Calculated properties

clean Cu(111), ordered monolayer of the phosphonic acid C11H25O3P (R-PO(OH)2 → RPO3H* + ½ H2, R = undecyl) / r2SCAN+rVV10 on rev-vdW-DF2 geometries (remark: this kind of calculation missed its lab check) / packing density with the lowest energy per molecule (out of 3.64, 4.55 and 5.21): 3.64 molecules/nm²